crystal & space group & system & theory & remark & theoretical widest gap near the Fermi level [eV] & theoretical gap between filled and empty levels [eV] & experiment \\
\hline
CaAgF4 & C2/c & neutral F interstitial, 24-atom cell & GGA-PBEsol & - & 3.352 & 0.131 & - \\
Al2As5Ga4P & R3 & tellurium at the arsenic position (Te_{As}) (site 2 of 3), 1 out of 20 & r²SCAN & - & 1.259 & 0.000 & - \\
2H-WSe2 & P63/mmc & Cr substituting for W, 1 in 8 & r²SCAN & - & 0.797 & 0.797 & WSe2 (P63/mmc): band gap = 1.2 eV (n-type) \\
Hg2InRbTe4 & I222 & neutral vacancy on the rubidium sublattice (V_{Rb}), 32-atom simulation cell & DFT-LDA & doubtful: the moment doesn't fit the electron count, so bands are partly filled on this k-mesh & 1.005 & 0.000 & - \\